DFT results

With r2SCAN+rVV10, we obtain for one Sn adatom on free-standing monolayer 1H-MoS2 with a 21.8° pentagon-heptagon tilt boundary containing Mo-Mo bonds (at the relaxed adatom position) (remark: this method missed its lab check) an absolute out-of-plane displacement from the sheet mid-plane of 2.69 Å.
Calculations on one Ni atom on free-standing pristine monolayer 1H-WSe2 (where it lands) with r2SCAN+rVV10 (remark: this method missed its lab check) yield an absolute out-of-plane displacement from the sheet mid-plane of 2.56 Å.
Calculations on one Cu atom on an unsupported 1H-MoS2 monolayer in which a single Mo is replaced with Nb (at the transition state for crossing the sheet) with r2SCAN+rVV10 yield an absolute out-of-plane displacement from the sheet mid-plane of 0.00 Å, an electrons lost by Cu according to Bader charge analysis of 0.29 e, a Hirshfeld magnetic moment of Cu of 0.00 μB, a net spin moment of 0 μB, a shortest copper–niobium distance of 2.21 Å and a shortest copper–molybdenum distance of 2.21 Å.
Calculations on one Ca atom on free-standing graphene with a trivacancy (where it lands) with r2SCAN+rVV10 (remark: this method missed its lab check) yield an absolute out-of-plane displacement from the sheet mid-plane of 1.51 Å.
With r2SCAN+rVV10, we obtain for Pt (single atom) / free-standing pristine 1L 1H-MoTe2 (at the transition state for crossing the sheet) an absolute out-of-plane displacement from the sheet mid-plane of 2.68 Å, an electrons lost by Pt according to Bader charge analysis of -0.44 e, a Hirshfeld magnetic moment of Pt of 0.00 μB, a net spin moment of 0 μB, a shortest platinum–tellurium distance of 2.48 Å and a structural deformation energy of the sheet of 0.76 eV.
With r2SCAN+rVV10, we obtain for single Sn atom on suspended graphene with one C vacancy and N substituted at all 3 rim sites (at the relaxed adatom position) (remark: this method missed its lab check) an absolute out-of-plane displacement from the sheet mid-plane of 1.62 Å.
Calculations on single Al atom on suspended graphene with one C vacancy and N substituted at all 3 rim sites (at the transition state for crossing the sheet) with r2SCAN+rVV10 yield an absolute out-of-plane displacement from the sheet mid-plane of 0.00 Å, an electrons lost by Al according to Bader charge analysis of 2.49 e, a shortest aluminum–nitrogen distance of 1.68 Å and a structural deformation energy of the sheet of 1.67 eV.
Calculations on an isolated Ir atom on suspended defect-free graphene, strained 4% biaxially in tension (at the transition state for crossing the sheet) with r2SCAN+rVV10 yield an absolute out-of-plane displacement from the sheet mid-plane of 0.00 Å, an electrons lost by Ir according to Bader charge analysis of 0.72 e, a Hirshfeld magnetic moment of Ir of 0.41 μB, a net spin moment of 1 μB, a shortest iridium–carbon distance of 1.95 Å and a structural deformation energy of the sheet of 12.60 eV.
Calculations on Ni (single atom) / free-standing pristine 1L 1H-MoTe2 (at the transition state for crossing the sheet) with r2SCAN+rVV10 yield an absolute out-of-plane displacement from the sheet mid-plane of 0.00 Å, an electrons lost by Ni according to Bader charge analysis of -0.20 e, a Hirshfeld magnetic moment of Ni of 0.00 μB, a net spin moment of 0 μB, a shortest nickel–molybdenum distance of 2.36 Å and a shortest nickel–tellurium distance of 2.69 Å.
Calculations on single Au atom on freestanding pristine monolayer 1T-SnS2 (at the transition state for crossing the sheet) with r2SCAN+rVV10 yield an absolute out-of-plane displacement from the sheet mid-plane of 0.11 Å, an electrons lost by Au according to Bader charge analysis of -0.06 e, a shortest gold–sulfur distance of 2.35 Å, a shortest gold–tin distance of 2.57 Å and a structural deformation energy of the sheet of 3.31 eV.
With r2SCAN+rVV10, we obtain for an isolated Pd atom on suspended defect-free graphene, strained 2% biaxially in tension (at the transition state for crossing the sheet) an absolute out-of-plane displacement from the sheet mid-plane of 0.48 Å, an electrons lost by Pd according to Bader charge analysis of 0.48 e, a Hirshfeld magnetic moment of Pd of 0.05 μB, a net spin moment of 0 μB, a shortest palladium–carbon distance of 1.93 Å and a structural deformation energy of the sheet of 13.14 eV.
Calculations on a single Br atom on freestanding graphene with one C monovacancy (atom at the site where it lands) with r2SCAN+rVV10 yield a distance from the centre plane of the sheet of 2.24 Å, an atoms-in-molecules (Bader) charge of the bromine atom of -0.05 e, a magnetic moment in the PAW sphere of Br of 0.01 μB, a nearest-neighbor distance from guest Br to sheet C of 1.91 Å, a maximal single-atom displacement in the host sheet of 1.03 Å and a total magnetic moment of 1 μB.
Calculations on one Ti atom adsorbed on 4% biaxially tensile-strained free-standing pristine monolayer h-BN (at the transition state for crossing the sheet) with r2SCAN+rVV10 yield an absolute out-of-plane displacement from the sheet mid-plane of 0.66 Å, an electrons lost by Ti according to Bader charge analysis of 1.57 e, a Hirshfeld magnetic moment of Ti of 1.04 μB, a net spin moment of 2 μB, a shortest titanium–nitrogen distance of 1.85 Å and a shortest titanium–boron distance of 2.17 Å.
With rev-vdW-DF2, we obtain for Au (single atom) / free-standing pristine 1L 1H-NbS2 (at the transition state for crossing the sheet) an absolute out-of-plane displacement from the sheet mid-plane of 0.75 Å, an electrons lost by Au according to Bader charge analysis of -0.10 e, a Hirshfeld magnetic moment of Au of 0.00 μB, a net spin moment of 0 μB, a shortest gold–sulfur distance of 2.34 Å and a shortest gold–niobium distance of 2.79 Å.
Calculations on one Ne atom on free-standing monolayer h-BN with a four-atom hole (one N and its three neighbours) whose 6 rim atoms are replaced by O (at its physisorption site) with r2SCAN+rVV10 yield a distance from the centre plane of the sheet of 1.72 Å, a lateral distance from the defect center of 0.02 Å, an atoms-in-molecules (Bader) charge of the neon atom of -0.01 e, a nearest-neighbor distance from guest Ne to sheet O of 3.07 Å, a maximal single-atom displacement in the host sheet of 0.01 Å and a total magnetic moment of 0.00 μB.
Calculations on single K atom on freestanding 1H-MoS2 monolayer with an S divacancy formed by removing the top and bottom S atoms of one column (at the relaxed adatom position) with r2SCAN+rVV10 (remark: this method missed its lab check) yield an absolute out-of-plane displacement from the sheet mid-plane of 3.32 Å.
Calculations on single Mg atom on freestanding 1T-TiS2 monolayer with two S vacancies at nearest sites on opposite faces (at the transition state for crossing the sheet) with r2SCAN+rVV10 yield an absolute out-of-plane displacement from the sheet mid-plane of 0.00 Å, an electrons lost by Mg according to Bader charge analysis of 1.63 e, a Hirshfeld magnetic moment of Mg of 0.00 μB, a net spin moment of 0 μB, a shortest magnesium–sulfur distance of 2.52 Å and a shortest magnesium–titanium distance of 2.71 Å.
With r2SCAN+rVV10, we obtain for an isolated Mo atom on unsupported graphene with a carbon divacancy (at the transition state for crossing the sheet) an absolute out-of-plane displacement from the sheet mid-plane of 0.15 Å, an electrons lost by Mo according to Bader charge analysis of 1.54 e, a Hirshfeld magnetic moment of Mo of 1.72 μB, a net spin moment of 2 μB, a shortest molybdenum–carbon distance of 1.92 Å and a structural deformation energy of the sheet of 3.25 eV.
With r2SCAN+rVV10, we obtain for one Bi atom on free-standing monolayer 1H-MoS2 with a vacancy of one Mo and all its six S neighbours (where it lands) (remark: this method missed its lab check) an absolute out-of-plane displacement from the sheet mid-plane of 0.00 Å.
Calculations on single In atom on freestanding 1T-HfS2 monolayer with two S vacancies at nearest sites on opposite faces (at the relaxed adatom position) with r2SCAN+rVV10 (remark: this method missed its lab check) yield an absolute out-of-plane displacement from the sheet mid-plane of 2.85 Å.
Calculations on individual Pt atom on a free-standing 1H-MoS2 membrane with a single-atom Mo vacancy (at the preferred binding site) with r2SCAN+rVV10 yield an absolute out-of-plane displacement from the sheet mid-plane of 0.23 Å, an electrons lost by Pt according to Bader charge analysis of 0.25 e, a Hirshfeld magnetic moment of Pt of 0.00 μB, a net spin moment of 0 μB, a shortest platinum–sulfur distance of 2.32 Å and a shortest platinum–molybdenum distance of 2.78 Å.
With r2SCAN+rVV10, we obtain for Sc (single atom) / free-standing pristine 1L 1H-MoTe2 (at the relaxed adatom position) (remark: this method missed its lab check) an absolute out-of-plane displacement from the sheet mid-plane of 3.66 Å.
Calculations on single Zr atom on freestanding graphene with a divacancy whose 4 edge carbons each bind a single H (at the preferred binding site) with r2SCAN+rVV10 (remark: a lower state that displaces an atom of the sheet isn't counted) yield an absolute out-of-plane displacement from the sheet mid-plane of 0.90 Å, an electrons lost by Zr according to Bader charge analysis of 1.77 e, a Hirshfeld magnetic moment of Zr of 0.00 μB, a net spin moment of 0 μB and a shortest zirconium–carbon distance of 2.26 Å.
Calculations on one S atom on free-standing monolayer h-BN with a divacancy (atom at the site where it lands) with r2SCAN+rVV10 (remark: bonds of the sheet break open) yield a distance from the centre plane of the sheet of 0.31 Å, an atoms-in-molecules (Bader) charge of the sulfur atom of -0.51 e, a magnetic moment in the PAW sphere of S of 0.00 μB, a nearest-neighbor distance from guest S to sheet B of 1.88 Å, a nearest-neighbor distance from guest S to sheet N of 1.96 Å and a maximal single-atom displacement in the host sheet of 0.45 Å.
Calculations on single Rh atom on freestanding 1T-SnS2 monolayer with two S vacancies at nearest sites on opposite faces (at the transition state for crossing the sheet) with r2SCAN+rVV10 yield an absolute out-of-plane displacement from the sheet mid-plane of 0.37 Å, an electrons lost by Rh according to Bader charge analysis of -0.31 e, a Hirshfeld magnetic moment of Rh of 0.04 μB, a net spin moment of 1 μB, a shortest rhodium–tin distance of 2.48 Å and a shortest rhodium–sulfur distance of 2.53 Å.
With r2SCAN+rVV10, we obtain for one Ti atom on a free-standing graphene membrane with a F-terminated nanopore made by removing one six-membered ring, with 6 rim atoms bearing one F each (at the relaxed adatom position) (remark: this method missed its lab check) an absolute out-of-plane displacement from the sheet mid-plane of 1.83 Å.
Calculations on a single Ru atom on freestanding graphene containing a 21.8° tilt grain boundary composed of 5-7 rings (at the relaxed adatom position) with r2SCAN+rVV10 (remark: this method missed its lab check) yield an absolute out-of-plane displacement from the sheet mid-plane of 1.62 Å.
With r2SCAN+rVV10, we obtain for Sb adatom on free-standing graphene with a tetravacancy (one C and its three nearest neighbours removed) (at the transition state for crossing the sheet) an absolute out-of-plane displacement from the sheet mid-plane of 0.00 Å, an electrons lost by Sb according to Bader charge analysis of 1.19 e, a shortest antimony–carbon distance of 1.97 Å and a structural deformation energy of the sheet of 2.46 eV.
With r2SCAN+rVV10, we obtain for an isolated Mo atom on suspended single-layer h-BN with a V_B defect whose 3 nearest-neighbour atoms are replaced by O (at the transition state for crossing the sheet) an absolute out-of-plane displacement from the sheet mid-plane of 0.82 Å, an electrons lost by Mo according to Bader charge analysis of 1.07 e, a Hirshfeld magnetic moment of Mo of 1.69 μB, a net spin moment of 2 μB, a shortest molybdenum–boron distance of 1.92 Å and a shortest molybdenum–oxygen distance of 2.02 Å.
With r2SCAN+rVV10, we obtain for one Pt atom on free-standing pristine monolayer 1H-MoSe2 (where it lands) (remark: this method missed its lab check) an absolute out-of-plane displacement from the sheet mid-plane of 2.77 Å.
With rev-vdW-DF2, we obtain for Ni (single atom) / free-standing pristine 1L 1H-TaS2 (at the relaxed adatom position) (remark: the same calculation in r2SCAN+rVV10 missed its lab check) an absolute out-of-plane displacement from the sheet mid-plane of 1.76 Å.
With r2SCAN+rVV10, we obtain for one In atom on free-standing monolayer 1H-WSe2 with two Se vacancies, one in each face and as close as they can be (where it lands) (remark: this method missed its lab check) an absolute out-of-plane displacement from the sheet mid-plane of 2.91 Å.